First-principles data

With r2SCAN meta-GGA, we obtain for an O atom (bonded to 2 In and 2 Zn; 2.99 Å from the defect) at an O vacancy holding one H (charge -1; as H on metal; the missing O was bonded to 2 Ga and 1 Zn; nearest metals In at 2.0 Å, In at 2.1 Å, In at 2.4 Å, Ga at 2.8 Å and Ga at 3.5 Å) in amorphous InGaZnO₄ (remark: such values missed their lab check; a learned potential made the glass; it may ionize in a larger cell; metals trap two of the electrons, and in HSE06 such forms are almost never as stable as charge +1) a C_Q (e²qQ/h) of ¹⁷O of -3.63 MHz and an asymmetry parameter of the nuclear quadrupole interaction of 0.34.